Y$_{2}$TaNbO$_{8}$ (space group P2, no. 3) | SCAN (remark: doubtful: it includes the strain energy of another functional's geometry) | enthalpy of mixing ΔH$_{mix}$ from the P2/c end members YNbO$_{4}$ and YTaO$_{4}$: -0.008 meV atom⁻¹